| formula | system | method | remark | result |
|---|---|---|---|---|
| Ge(110) covered with hydrogen except at the reacting site | cell's unreacted Ge-H bonds (9, held in place) around the step PH3(g) → PH2* + H* (at two bonded surface atoms (bare Ge and bare Ge)), lateral cell size 1.4 nm² | PBEsol Born charges | not checked against measurements; rough, from few k-points | ΣI_IR of their stretches (before the step, E ∥ surface normal) 135 km/mol |
| α-cristobalite SiO2(101) surface with 4.9 single silanol groups per nm² | cell's unreacted O-H bonds (5, held in place) around the step O-Hf(C5H5)(NMe2)2* → O-HfH(C5H5)(NMe2)* + MeN=CH2 (earlier: HfCp(NMe2)3 binds at O-H and loses NMe2 as HNMe2), lateral cell size 1.6 nm² | PBEsol Born charges | not checked against measurements; the product may have lower forms; rough, from few k-points | total IR intensity of their stretching modes after the reaction step (electric field normal to the surface) 24 km/mol |
| β-Si3N4(0001) with 6.0 NH2 and 6.0 NH per nm² | cell's unreacted N-H bonds (19, held in place) around the step N-H* + SiMe3(NMe2) → N-SiMe2(NMe2)* + CH4, 1.5 nm² cell | PBEsol Born charges | not checked against measurements; the product may have lower forms; rough, from few k-points | total IR intensity of their stretching modes after the reaction step (electric field normal to the surface) 197 km/mol |
| 2×1-reconstructed (100) face of silicon with one hydrogen atom chemisorbed on every dimer atom | cell's unreacted Si-H bonds (5, held in place) around the step Si-H* + Si(nPr)Cl3 → Si-Si(nPr)Cl2* + HCl, lateral cell size 1.2 nm² | PBEsol Born charges | not checked against measurements; rough, from few k-points | ΣI_IR of their stretches (before the step, E ∥ surface normal) 68 km/mol |
| α-Al2O3(0001) (hydroxylated, bridging OH: 15.3 nm⁻²) | cell's unreacted O-H bonds (12, held in place) around the step O-H* + O-MoF5* → (O)2MoF4* + HF (earlier: MoF6 binds at O-H and loses F as HF), lateral cell size 1.4 nm² | PBEsol Born charges | not checked against measurements; the product may have lower forms; rough, from few k-points | total IR intensity of their stretching modes after the reaction step (electric field normal to the surface) 88 km/mol |